- vertical SbI3/GaSe heterostructure of monolayers: r2SCAN+rVV10 Eb 10.28 meV Å⁻², interfacial distance 3.721 Å, interface dipole Δ -0.01 eV
- vertical WSeS/SbI3 heterostructure of monolayers: r2SCAN+rVV10 Eb 12.58 meV Å⁻², interfacial distance 3.591 Å, interface dipole Δ 0.055 eV